{"formula": "monoclinic zirconia", "case": "Cd substituting for Zr, charge -1, spin 1/2, about C1 symmetry, nucleus: Zr with 7 O at 1.99 to 2.32 Å, 4.71 Å from the atom with the most spin", "xc": "DD-PBE0 on HSE06 geometries", "remark": "this charge is never the stable one; the isotropic part is numerically unsure by about 3 MHz; the isotropic part lacks core polarization", "isotropic ⁹¹Zr hyperfine coupling a [MHz]": -8.84}